Simulation summary

compound  symmetry  system  functional  remark  result
ordered Co4Si0.5Ge0.5  P4/m, no. 83  -  PET-OMat-S (machine-learned potential)  -  bulk modulus K 173 GPa
Si2Ge3C  Imm2, no. 44  under an applied pressure of 5 GPa  GFN1-xTB (tight binding)  -  cell volume per atom 18.5 Å³ per atom
beta-Ge3N4  P63/m  -3% biaxial strain in the (10-10) plane, other dimensions held  r2SCAN  -  computed minimum direct band gap 3.251 eV
Ta2NbIn  P4/mmm, no. 123  -  r2SCAN  -  resistivity ρ at 300 K 28.9 μΩ-cm
Au3Zn  Cmmm, no. 65  -  WC  -  DOS within ~0.2 eV of E_F 0.298 states/eV per atom; mean Fermi velocity ⟨v_F⟩ 9.151 10⁵ m/s
Ti3MoN2  Imma  on the lattice of HfTi3N2  r2SCAN  -  average nearest-neighbor distance 2.092 angstrom; mean bond length between the Mo site and its 3 nearest neighbours 2.168 angstrom
YAg3P  P4mm, no. 99  with the lattice vectors of YPt3P  HSE06  -  DOS within ~0.2 eV of E_F 0.277 states/eV per atom
Mg2ZrZn6  P6/mmm, no. 191  -  SevenNet-l3i5 (machine-learned potential)  -  ΔH_f -0.18 eV atom⁻¹
TiFeNiAl  F-43m, no. 216  -  HSEsol  doubtful  net magnetic moment μ 0.25 μB/atom
InGa5P4As2  P3m1, no. 156  -  LDA  -  ΔH_f -0.31 eV atom⁻¹
RhNiAs  F-43m, no. 216  -  r2SCAN  -  electron-phonon mass enhancement parameter λ 0.311; electron MFP at 300 K 10.45 nm
NbCo4Al5  P4/mmm, no. 123  -  HSE06  without LO-TO splitting  highest-frequency Γ mode without LO–TO splitting 447 cm⁻¹